According to r2SCAN+rVV10, an SnS-type monolayer of PbGeTe2 (Ge and Te above, Pb and Te below) (relaxed from a polar start) (remark: not checked against measurements; another form is lower than the polar one) has a lattice parameter in the armchair direction of 4.683 Å, a lattice period along the zigzag axis of 4.377 Å, a distance between the top and bottom atomic planes of 3.00 Å, an in-plane polar displacement of the cations along the armchair (AC) direction of 0.332 Å, an in-plane 2D polarization of 277 pC/m and an electric potential of the vacuum above relative to the vacuum below of -0.708 V.

According to GGA-PBEsol, a Janus monolayer of SnS-type PbSnSe2 with the SnSe half above and the PbSe half below (relaxed from a polar start) (remark: not checked against measurements) has a lattice parameter in the armchair direction of 4.290 Å, a lattice period along the zigzag axis of 4.282 Å, a distance between the top and bottom atomic planes of 2.77 Å, an in-plane polar displacement of the cations along the armchair (AC) direction of 0.062 Å, an in-plane 2D polarization of 59 pC/m and an electric potential of the vacuum above relative to the vacuum below of -0.489 V.